{"formula": "reaction Ru(acac)2(CO)2(g) + 1/9 (CH3)3CNH2(g) → Ru(s) + Hacac(g) + 16/9 CH3CCH(g) + 2 CO2(g) + 1/9 HCN(g)", "case": "Hacac: acetylacetone (enol), acac: acetylacetonate", "xc": "CCSD(T) with measured sublimation enthalpies", "reaction enthalpy at 298 K [eV]": 3.00}
{"formula": "the reaction Mo((CH3)3CN)2Cl2(g) + 3 H2(g) → Mo(s) + 2 CH3CN(g) + 4 CH4(g) + 2 HCl(g)", "xc": "ωB97M(2) with measured sublimation enthalpies", "remark": "the same calculation in ωB97M-V missed its lab check", "reaction enthalpy at 298 K [eV]": 0.46}
{"formula": "the reaction Rh(C2H4)2Cp(g) + 15/2 H2(g) → Rh(s) + 2 C2H4(g) + 5 CH4(g)", "xc": "ωB97M-V with measured sublimation enthalpies", "remark": "this method missed its lab check", "reaction enthalpy at 298 K [eV]": -5.77}
{"formula": "reaction Ir(C2H4)2(acac)(g) + 3 NH3(g) → Ir(s) + 2 C2H4(g) + 3 HCN(g) + 2 CO(g) + 13/2 H2(g)", "case": "acac: acetylacetonate", "xc": "CCSD(T) with measured sublimation enthalpies", "reaction enthalpy at 298 K [eV]": 6.88}